First-principles data

AsP5 (Cm, #8), hydrogen interstitial (H_i) / HSE06 / ε(1+/1-) − Ev 0.46 eV / Ec − ε(1+/1-) 0.31 eV
Cu2HgSiSe3S (Cm), Se vacancy, site 2a at 0.64 0 0.21 / HSE06 / ε(2+/0) − Ev 0.17 eV / Ec − ε(2+/0) 0.91 eV / ε(0/1-) − Ev 0.97 eV / Ec − ε(0/1-) 0.11 eV
AgIn2AsS2 (I-4m2, #119), arsenic-on-sulfur antisite defect (As_S) / DD-RSH-CAM / ε(0/1-) − Ev 0.92 eV / Ec − ε(0/1-) 0.08 eV
CdIn2GeAs4 (I-42m, #121), germanium vacancy (V_Ge) / HSE06 / ε(2+/0) − Ev 0.24 eV / Ec − ε(2+/0) 0.22 eV